First-principles data

4-layer stack of BN in Ab Ba Ab Ba stacking, sites lettered from the bottom, anions in capitals
functional: DFT (LDA)
remark: not checked against measurements
mean electrostatic potential at layer 2's atoms minus layer 1's (from the bottom): 17.1 mV
mean electrostatic potential at layer 3's atoms minus layer 2's (from the bottom): 0.0 mV
mean electrostatic potential at layer 4's atoms minus layer 3's (from the bottom): -17.1 mV